- Ba$_2$PdPtIn$_4$ intermetallic (space group No. 38), (1 0 0) facet, outermost layer half a plane of In, subsurface BaPd: DFT-r2SCAN work function 3.35 eV
- Ta6SnSb (space group Pm-3), (100) surface, ending in half a plane of Ta2Sb over Ta: DFT-r2SCAN work function 4.19 eV
- Nb4FeSi (space group P4/mcc), (100) surface, ending in Si over Nb: DFT-r2SCAN work function 4.64 eV
- BaCu$_2$Sb$_2$ (barium copper antimonide) (space group No. 139), (0 0 1) facet, outermost layer half a plane of Ba, subsurface Sb: DFT-r2SCAN work function 2.44 eV